Computed values

- NH3 adsorbed on α-quartz SiO2(10-10) with 7.6 vicinal silanols per nm², molecular adsorption, coverage 0.76 nm⁻²: r²SCAN+rVV10 (remark: this method missed its lab check) adsorption energy, negative when adsorption is favourable -0.75 eV